L11 NiCu, (101̄0) face, 3.6 Å film; vdW-DF-C09; calculated electronic band gap: 0.0 eV
TiO2 [Pnma], (001) surface, 13.5 Å film; r²SCAN; calculated electronic band gap: 3.0 eV [observed: bulk TiO2 (anatase, I41/amd): band gap 3.3 eV (approximate value)]